{"formula": "bismuth-IV", "case": "sheared by +1.8% between the [010] and [100] axes", "xc": "rVV10", "remark": "doubtful: the k-mesh, or the interpolation on it, may be too coarse", "density of electronic states g(E) within roughly 0.2 eV on either side of the Fermi level [states/eV per atom]": 0.555}
{"formula": "PdCoSe2", "sg": "R-3m", "case": "biaxially strained by +2.4% in the (0001) plane, cell otherwise fixed", "xc": "DFT (PBEsol)", "density of electronic states g(E) within roughly 0.2 eV on either side of the Fermi level [states/eV per atom]": 0.949, "mean Fermi velocity ⟨vF⟩ [10⁵ m/s]": 2.247, "ΔE vs. the undeformed cell [meV per atom]": 10.01, "mean in-plane stress σ∥ (positive = tensile) [GPa]": 3.581}
{"formula": "YHF", "sg": "F-43m", "case": "at a pressure of 4 GPa", "xc": "r2SCAN meta-GGA", "density of electronic states g(E) within roughly 0.2 eV on either side of the Fermi level [states/eV per atom]": 0.372, "mean Fermi velocity ⟨vF⟩ [10⁵ m/s]": 4.730}
{"formula": "ordered Sn0.4Ge0.2Si0.4", "sg": "R3m", "xc": "DFT (PBE)", "density of electronic states g(E) within roughly 0.2 eV on either side of the Fermi level [states/eV per atom]": 0.213}
{"formula": "PdNi3In2", "sg": "P-6m2", "case": "-0.5% biaxial strain in the (0001) plane", "xc": "DFT (PBEsol)", "density of electronic states g(E) within roughly 0.2 eV on either side of the Fermi level [states/eV per atom]": 0.854, "ΔE vs. the undeformed cell [meV per atom]": 0.757, "mean in-plane stress σ∥ (positive = tensile) [GPa]": -1.433}
{"formula": "ordered Zr0.5Ti0.5Si", "sg": "Cmmm", "xc": "LDA (VWN)", "density of electronic states g(E) within roughly 0.2 eV on either side of the Fermi level [states/eV per atom]": 0.568}
{"formula": "CaZn2Sb2", "sg": "P-3m1", "xc": "DFT (PBE)", "density of electronic states g(E) within roughly 0.2 eV on either side of the Fermi level [states/eV per atom]": 0.032}
{"formula": "MoReS2Se2", "sg": "P-6m2", "case": "+0.75% uniaxial deformation along [11-20]", "xc": "rev-vdW-DF2", "density of electronic states g(E) within roughly 0.2 eV on either side of the Fermi level [states/eV per atom]": 0.408}
{"formula": "InBeP", "sg": "P4/nmm", "case": "cell parameters taken from LiBeP", "xc": "DFT (PBEsol)", "density of electronic states g(E) within roughly 0.2 eV on either side of the Fermi level [states/eV per atom]": 0.433}
{"formula": "Y3GaP4", "sg": "Pm-3m", "xc": "MS2", "remark": "doubtful", "density of electronic states g(E) within roughly 0.2 eV on either side of the Fermi level [states/eV per atom]": 0.245}
{"formula": "TaVN2", "sg": "Imm2", "case": "-4.5% uniaxial deformation along [010]", "xc": "DFT (PBEsol)", "remark": "doubtful", "density of electronic states g(E) within roughly 0.2 eV on either side of the Fermi level [states/eV per atom]": 0.140}
{"formula": "D0a TaNi3", "case": "-2.4% uniaxial deformation along [001]", "xc": "DFT (PBEsol)", "density of electronic states g(E) within roughly 0.2 eV on either side of the Fermi level [states/eV per atom]": 0.614, "ΔE vs. the undeformed cell [meV per atom]": 6.438, "longitudinal stress in uniaxial tension (+) or compression (−) [GPa]": -7.165}
{"formula": "ordered Ba0.75Sr0.25", "sg": "P63/mmc", "xc": "r2SCAN meta-GGA", "density of electronic states g(E) within roughly 0.2 eV on either side of the Fermi level [states/eV per atom]": 1.540}
{"formula": "CaNiZn", "sg": "Imma", "case": "at 3 GPa", "xc": "DFT (PBEsol)", "density of electronic states g(E) within roughly 0.2 eV on either side of the Fermi level [states/eV per atom]": 0.620}
{"formula": "ordered CoPdGe0.5Si1.5", "sg": "Pm", "case": "cell parameters taken from Co2Ni2GeSi3", "xc": "DFT (PBEsol)", "density of electronic states g(E) within roughly 0.2 eV on either side of the Fermi level [states/eV per atom]": 0.258}
{"formula": "ZrTi2N3", "sg": "I4/mmm", "case": "+2% biaxial strain in the (001) plane, other dimensions held", "xc": "DFT (PBEsol)", "density of electronic states g(E) within roughly 0.2 eV on either side of the Fermi level [states/eV per atom]": 0.400, "ΔE vs. the undeformed cell [meV per atom]": 17.22, "mean in-plane stress σ∥ (positive = tensile) [GPa]": 12.71}
{"formula": "FePt2Ni", "sg": "P4/mmm", "xc": "LAK", "density of electronic states g(E) within roughly 0.2 eV on either side of the Fermi level [states/eV per atom]": 0.508, "mean Fermi velocity ⟨vF⟩ [10⁵ m/s]": 4.479, "spin polarization ratio near the Fermi energy [%]": -45.02, "largest local spin magnetic moment μ_spin [μB]": 3.529}
{"formula": "ScNbMo2Fe2", "sg": "Imm2", "case": "-0.5% uniaxial deformation along [010]", "xc": "DFT (PBEsol)", "density of electronic states g(E) within roughly 0.2 eV on either side of the Fermi level [states/eV per atom]": 1.103, "ΔE vs. the undeformed cell [meV per atom]": 0.381, "longitudinal stress in uniaxial tension (+) or compression (−) [GPa]": -1.216}
{"formula": "MnFeNi6", "sg": "Fm-3m", "case": "under biaxial strain of -0.75% in the (001) plane", "xc": "DFT (PBEsol)", "density of electronic states g(E) within roughly 0.2 eV on either side of the Fermi level [states/eV per atom]": 0.799, "spin polarization ratio near the Fermi energy [%]": -30.47, "largest local spin magnetic moment μ_spin [μB]": 3.148, "ΔE vs. the undeformed cell [meV per atom]": 1.207, "mean in-plane stress σ∥ (positive = tensile) [GPa]": -2.240}
{"formula": "L12 PtPd3", "sg": "Pm-3m", "case": "on the lattice of MnPd3", "xc": "DFT (PBEsol)", "density of electronic states g(E) within roughly 0.2 eV on either side of the Fermi level [states/eV per atom]": 1.824, "mean Fermi velocity ⟨vF⟩ [10⁵ m/s]": 2.904}
{"formula": "A15 Nb3Pt", "sg": "Pm-3n", "case": "+3% biaxial strain in the (111) plane", "xc": "SCAN", "density of electronic states g(E) within roughly 0.2 eV on either side of the Fermi level [states/eV per atom]": 1.145}
{"formula": "CuPd2AuSn2", "sg": "P-3m1", "xc": "optB88-vdW", "density of electronic states g(E) within roughly 0.2 eV on either side of the Fermi level [states/eV per atom]": 0.275}
{"formula": "SrCu2As2", "sg": "P-3m1", "case": "-1.2% biaxial strain in the (0001) plane", "xc": "optB88-vdW", "density of electronic states g(E) within roughly 0.2 eV on either side of the Fermi level [states/eV per atom]": 0.609}
{"formula": "TiTaCo3Al3", "sg": "Pmm2", "case": "at a pressure of 6 GPa", "xc": "DFT (PBEsol)", "density of electronic states g(E) within roughly 0.2 eV on either side of the Fermi level [states/eV per atom]": 0.889}
{"formula": "rock salt titanium nitride", "xc": "SCAN", "density of electronic states g(E) within roughly 0.2 eV on either side of the Fermi level [states/eV per atom]": 0.395, "mean Fermi velocity ⟨vF⟩ [10⁵ m/s]": 7.516}
{"formula": "rock salt cerium phosphide", "xc": "DFT (PBE)", "remark": "doubtful", "density of electronic states g(E) within roughly 0.2 eV on either side of the Fermi level [states/eV per atom]": 2.004, "spin polarization ratio near the Fermi energy [%]": 50.32}
{"formula": "ZrTa2C3", "sg": "P-3m1", "xc": "DFT-LDA", "density of electronic states g(E) within roughly 0.2 eV on either side of the Fermi level [states/eV per atom]": 0.288}
{"formula": "CoPd", "sg": "P-6m2", "experiment": "CoPd (phase not stated): ordered moment = 1.97 μB (for Co, neutron diffraction)", "xc": "DFT (PBEsol)", "density of electronic states g(E) within roughly 0.2 eV on either side of the Fermi level [states/eV per atom]": 1.004, "mean Fermi velocity ⟨vF⟩ [10⁵ m/s]": 3.380, "spin polarization ratio near the Fermi energy [%]": -72.58, "largest local spin magnetic moment μ_spin [μB]": 1.915}
{"formula": "Hf2TaS3Te3", "sg": "Cm", "xc": "rev-vdW-DF2", "density of electronic states g(E) within roughly 0.2 eV on either side of the Fermi level [states/eV per atom]": 0.455}
{"formula": "rock salt indium phosphide", "sg": "Fm-3m", "xc": "DFT (PBEsol)", "density of electronic states g(E) within roughly 0.2 eV on either side of the Fermi level [states/eV per atom]": 0.528, "mean Fermi velocity ⟨vF⟩ [10⁵ m/s]": 7.352}
{"formula": "CuVOTe", "sg": "P4/nmm", "case": "+1% biaxial strain in the (001) plane", "xc": "DFT (PBE)", "density of electronic states g(E) within roughly 0.2 eV on either side of the Fermi level [states/eV per atom]": 0.510, "spin polarization ratio near the Fermi energy [%]": 73.06, "largest local spin magnetic moment μ_spin [μB]": 1.837}
{"formula": "CV2", "sg": "P-3m1", "case": "+2.25% biaxial strain in the (0001) plane, other dimensions held", "xc": "r2SCAN meta-GGA", "density of electronic states g(E) within roughly 0.2 eV on either side of the Fermi level [states/eV per atom]": 0.455, "mean Fermi velocity ⟨vF⟩ [10⁵ m/s]": 2.275, "ΔE vs. the undeformed cell [meV per atom]": 19.84, "mean in-plane stress σ∥ (positive = tensile) [GPa]": 12.38}